| compound | symmetry | theory | formation energy per atom [eV/atom] |
|---|---|---|---|
| Hf3Zn4Ga2 | C2/m | r2SCAN | -0.40 |
| ClFINp | R3m, #160 | r²SCAN+rVV10 | -2.73 |